Calculated properties

AuSr (Pm-3m); r2SCAN; computed Eg: 0.00 eV
PaThSbTe (F-43m); r2SCAN+rVV10; computed Eg: 0.00 eV
Ti2DyNaO6 (Pmn2_1); HSE06 (remark: 4f levels left out); computed Eg: 4.06 eV
TaBaO3 (Pm-3m); r2SCAN+rVV10; volume: 13.6 Å3/atom